Within r²SCAN+D4, GeICl (#156) is found to have a D_calc of 4.23 g/cm^3 and a decomposition energy (negative if stable) of 61 meV per atom. La2CoO4 (#139) was studied in PBE+U, where its calculated VBM–CBM gap equals 1.90 eV. TlAgTe2 (#122) was studied in hybrid DFT (HSE06), where its calculated VBM–CBM gap equals 0.07 eV. As measured, TlAgTe2 (phase not stated) has a band gap of 0.6 eV. Ba6Pb2O (#128) was studied in r²SCAN+rVV10, where its atomic volume equals 38.9 Å^3/atom.